Calculated properties

When BaMoO$_3$F$_2$ (P$\bar{1}$) (gap: HSE06, wavelength: 204, thickness: 500) is calculated with an independent-particle absorption spectrum (r²SCAN, shifted to HSE06's gap), the calculated absorption onset offset E$_{onset}$ − E$_g$ is 0.10 eV, the real refractive index (204 nm) is 2.55 and the birefringence at 204 nm is 1.019.
We ran an independent-particle absorption spectrum (r²SCAN+rVV10, shifted to HSE06's gap) on MgV2Se3 (P63/mcm) (gap: HSE06, wavelength: 589, thickness: 500) and found that its calculated absorption onset offset E$_{onset}$ − E$_g$ is 0.08 eV, its real refractive index (589 nm) is 2.77 and its birefringence at 589 nm is 0.127.
When fergusonite YNbO$_4$ (gap: HSE06, wavelength: 589, thickness: 500) is calculated with an independent-particle absorption spectrum (r²SCAN, shifted to HSE06's gap), the calculated absorption onset offset E$_{onset}$ − E$_g$ is 0.15 eV, the real refractive index (589 nm) is 2.14 and the birefringence at 589 nm is 0.118.
When Wadsley–Roth Nb$_9$VO$_{25}$ (gap: HSE06, wavelength: 589, thickness: 500) is calculated with an independent-particle absorption spectrum (r²SCAN, shifted to HSE06's gap), the calculated absorption onset offset E$_{onset}$ − E$_g$ is 0.58 eV, the real refractive index (589 nm) is 2.31 and the birefringence at 589 nm is 0.057.